PtLaN (I4/mmm) by r2SCAN+rVV10 -> E_f -1.2 eV per atom
Ni2CuS3 (R3m) by DFT (r2SCAN) -> E_f -0.4 eV per atom
In8Ge7O28C (Cm), no spin by DFT (r2SCAN) -> E_f -1.8 eV per atom
In4Mg2SeS7 (Cm) by DFT (r2SCAN) -> E_f -1.0 eV per atom